Simulation summary

Compound  Space group  Case  Theory  Mean lattice constant a (of the host's cell) [Å]  Mean lattice constant c (of the host's cell) [Å]
ruthenium  No. 194  ordered alloy with W substituting for 1 of 16 Ru atoms, charge-neutral Ru15W cell with P-6m2 symmetry  RPBE  2.742  4.331